Computed values

| Crystal | Symmetry | Case | Functional | Defect donor level below the conduction band edge [eV] | Acceptor level above the VBM [eV] | Depth of the deepest CTL from the closest band edge [eV] |
|---|---|---|---|---|---|---|
| MgZn₂S₃ | #36 | O at an interstitial site | r2SCAN, against HSE06's band edges | 3.56 | 2.53 | 1.30 |